Simulation summary

We ran r²SCAN on HfW2N2 [Immm, No. 71] and found that its resistivity ρ at 300 K is 31.2 μΩ·cm.